Simulation summary

reaction Ru(chd)(CO)3* → Ru(cyclo[CH2CHCHCHCHCH])(CO)3* + H* on Ru(10-15) precovered with 5.9 O per nm², 1.69 nm² cell, chd: 1,3-cyclohexadiene / harmonic transition-state theory on r²SCAN+rVV10//rev-vdW-DF2 (remark: the same calculation in rev-vdW-DF2 missed its lab check on clean surfaces' barriers; a ligand is bound by another atom than usual; the layer rearranges into a higher form than its reference, and a lower one may exist; an adsorbed state may be short-lived; the search may have missed a lower arrangement of the layer; may be too fast, as any rise to the separated fragments isn't counted) / log10 k_fwd (s⁻¹) at 200 °C 1.3 / log10 k_fwd (s⁻¹) at 300 °C 3.4 / log10 k_fwd (s⁻¹) at 400 °C 4.9